Calculated properties

Formula & Symmetry & System & Theory & Result \\
\hline
Sc$_{6}$TeO$_{12}$ & R-3, rhombohedral & at 4 GPa & HSE06 & calculated minimum vertical band gap 5.656 eV; median ħω of optical transitions 10.54 eV \\
Mn-Fe-Ni compound MnFe$_{2}$Ni$_{8}$ & C2/m, monoclinic & +3.6% uniaxial strain along [100], other dimensions held & r2SCAN & total magnetic moment per atom 1.35 μB/atom \\